Computed values

DFT (LDA) predicts that the indium cadmium fluoride In2CdF4 (space group I4/mmm) (+3.6% biaxial strain in the (001) plane) (remark: without LO-TO splitting) has a highest zone-center phonon frequency of 364 cm-1.
PET-OMat-S (machine-learned potential) predicts that Sc2HfGa5 intermetallic (space group I4mm) (remark: without LO-TO splitting) has a highest zone-center phonon frequency of 257 cm-1.